DFT results

Formula & Case & Theory & Remark & Core-level Ti 2p3/2 binding-energy shift (relative to the substrate's own line) [eV] & Final-state (screening) part of the Ti 2p3/2 shift (relative to the substrate's own line) [eV] \\
\hline
surface-hydroxylated anatase TiO$_{2}$(001) (4.7 OH_t/nm²) & surface Ti atom (bonded to 5 O, and to N of the adsorbate; 1.4 Å below the adsorbate-free surface's top heavy atom) beside intact adsorbed HfCp(NMe2)3, surface concentration Γ = 0.78 nm⁻² & r2SCAN ΔSCF on r2SCAN+rVV10 geometries & its lab check passed, but had no case like this; the real surface's full reconstruction is left out; at best metastable, as a reacted form is lower; less sure, as electrons probably drifted into a level that the hole pulls down; less sure for a transition metal in a compound & -0.34 & -0.12 \\